DFT results

MgHgSn<sub>2</sub>As<sub>4</sub> (I-4) was studied in HISS+SOC, where its electron band mass equals 0.05 m_0.
OsSi4As4 (P1) was studied in DFT (PBEsol) (remark: doubtful), where its electron band mass equals 0.37 m_0.
ordered In<sub>0.2</sub>Ga<sub>0.8</sub>P (Imm2) was studied in HLE16, where its electron band mass equals 0.14 m_0.
RhInBr6 (C2) was studied in N12, where its electron band mass equals 2.23 m_0.
Na<sub>2</sub>CdSiSe<sub>4</sub> (I-4) was studied in r2SCAN+D3(BJ), where its electron band mass equals 0.25 m_0.
Within AK13, SrCu<sub>2</sub>SiS<sub>4</sub> (I-42m) is found to have an electron band mass of 0.37 m_0.
Within r2SCAN meta-GGA, SrCaPbSnO6 (Pc, no. 7) is found to have an electron band mass of 0.48 m_0.
Within DFT (PBEsol), AgBaIrH<sub>6</sub> (F-43m) is found to have an electron band mass of 0.62 m_0.
Within BEEF-vdW, ordered Hf<sub>0.75</sub>Zr<sub>0.25</sub>Cl<sub>2</sub> (R3m) is found to have an electron band mass of 0.73 m_0.
Within TASK, GaAl4As5 (I-4m2) (remark: doubtful) is found to have an electron band mass of 0.32 m_0.
Ba<sub>2</sub>SrHf<sub>2</sub>O<sub>7</sub> (I4/mmm) was studied in rev-vdW-DF2, where its electron band mass equals 0.51 m_0.
Within HISS+SOC, Na<sub>2</sub>ThSnS<sub>4</sub> (P2/m) is found to have an electron band mass of 0.76 m_0.
Rb<sub>2</sub>NaLiZn<sub>2</sub>O<sub>4</sub> (Cm) was studied in AK13, where its electron band mass equals 0.51 m_0.
Within rev-vdW-DF2, In<sub>2</sub>S<sub>2</sub>Se (Immm) (remark: doubtful: the gap is so narrow that the bands may be inverted) is found to have an electron band mass of 0.07 m_0.
Within WC, Lu2Si2Se7 (C2/m) is found to have an electron band mass of 0.28 m_0.
Within DFT (PBEsol), Ba<sub>2</sub>Sb<sub>2</sub>Se<sub>5</sub> (P2<sub>1</sub>/c) is found to have an electron band mass of 0.46 m_0.
Within AK13, Ba<sub>2</sub>CuAgO<sub>3</sub> (Cm) is found to have an electron band mass of 0.99 m_0.
Within r2SCAN-L, LiAlSn<sub>2</sub>O<sub>6</sub> (R3) is found to have an electron band mass of 0.34 m_0.
Within HSE06 hybrid DFT, Y<sub>2</sub>ScInN<sub>4</sub> (P4/mmm) is found to have an electron band mass of 0.11 m_0.
Sn<sub>3</sub>AsO<sub>4</sub>F<sub>3</sub> (R3) was studied in r2SCAN meta-GGA, where its electron band mass equals 1.08 m_0.
TiGeO4 (I-4m2) was studied in DFT (PBEsol) (remark: doubtful), where its electron band mass equals 1.03 m_0.
Within HSE06 hybrid DFT, LiScTe<sub>2</sub> (R-3m) is found to have an electron band mass of 0.47 m_0.
Within EV93, Cs<sub>5</sub>CuAs<sub>2</sub> (R-3m) is found to have an electron band mass of 0.46 m_0.
Within PBEsol+D3(BJ), CsRbSe (F-43m) is found to have an electron band mass of 0.36 m_0.